{"formula": "zinc blende ZnSe", "sg": "No. 216", "case": "indium on the zinc site neighboring a vacant selenium site, charge +1, atom: Se with 3 Zn at 2.43 to 2.47 Å and 1 In at 2.84 Å, 2.8 Å from the defect", "xc": "PBEsol ΔSCF on r2SCAN geometries", "remark": "such values missed their lab check, which had only other elements", "Se 3d core-electron binding energy shift (ΔCEBE) relative to the pristine lattice [eV]": 0.05}